{"formula": "trigonal Mo-Co-Ni compound MoCoNi", "sg": "P3m1", "case": "(11-20) slab, 3.9 Å thick", "xc": "rev-vdW-DF2+SOC", "remark": "doubtful: it includes the strain energy of another functional's geometry", "specific surface energy [J/m²]": 2.45}
{"formula": "pyrite PdN2", "case": "(001) slab, 9.7 Å thick", "xc": "HSE06", "remark": "doubtful: it includes the strain energy of another functional's geometry", "specific surface energy [J/m²]": -2.19}
{"formula": "trigonal scandium zirconium nitride (ScZr2N3)", "sg": "P-3m1", "case": "(10-10) slab, 11.1 Å thick", "xc": "r2SCAN+SOC", "remark": "doubtful: it includes the strain energy of another functional's geometry", "specific surface energy [J/m²]": 3.13}
{"formula": "orthorhombic zirconium molybdenum silicide (Zr2MoSi6)", "sg": "C222", "case": "(001) slab, 6.7 Å thick", "xc": "PBEsol", "specific surface energy [J/m²]": 1.87}
{"formula": "tetragonal Ta-Nb compound Ta3Nb4", "sg": "I4/mmm", "case": "(110) slab, 11.6 Å thick", "xc": "r2SCAN+SOC", "remark": "doubtful: it includes the strain energy of another functional's geometry", "specific surface energy [J/m²]": 2.37}
{"formula": "orthorhombic Ba-Mg-In compound Ba6Mg2In", "sg": "Fmmm", "case": "(100) slab, 12.1 Å thick", "xc": "HSE06", "remark": "doubtful: it includes the strain energy of another functional's geometry", "specific surface energy [J/m²]": 0.36}
{"formula": "Sr2AuCu", "sg": "P21/m", "case": "(010) surface, 6.7 Å film", "xc": "PBEsol", "specific surface energy [J/m²]": 0.68}
{"formula": "orthorhombic Cu2GeSe3", "sg": "Cmc2_1", "case": "(100) slab, 5.8 Å thick", "xc": "r2SCAN+SOC", "remark": "doubtful: it includes the strain energy of another functional's geometry", "specific surface energy [J/m²]": 0.27}
{"formula": "tetragonal Hf5CN4", "sg": "I4/mmm", "case": "(001) slab, 11.3 Å thick", "xc": "LDA", "remark": "doubtful: it includes the strain energy of another functional's geometry", "specific surface energy [J/m²]": 2.11}
{"formula": "hexagonal Zr3Ti3Ge2Si", "sg": "P-62m", "case": "(10-10) slab, 18.2 Å thick", "xc": "PET-OMat-S (machine-learned potential)", "specific surface energy [J/m²]": 1.93}
{"formula": "tetragonal Cs2PbF2Cl2", "sg": "I4/mmm", "case": "(100) slab, 7.3 Å thick", "xc": "LDA", "remark": "doubtful: it includes the strain energy of another functional's geometry", "specific surface energy [J/m²]": 0.32}
{"formula": "tetragonal tungsten ruthenium silicide (WRu2Si)", "sg": "P4/mmm", "case": "(110) slab, 8.1 Å thick", "xc": "LDA", "remark": "doubtful: it includes the strain energy of another functional's geometry", "specific surface energy [J/m²]": 2.94}